## c-Si, Ni_Si defect, charge +1, spin 1/2, about C3v symmetry, nucleus: Si with 4 Si at 2.36 Å, 7.64 Å from the atom with the most spin, mean of 3 alike
HSE06 results
remark: sensitive to the k-mesh
net unpaired spin inside the atomic Voronoi polyhedron: 0.009 electrons
net p-electron spin within the atom's projector augmented-wave sphere: 0.004 electrons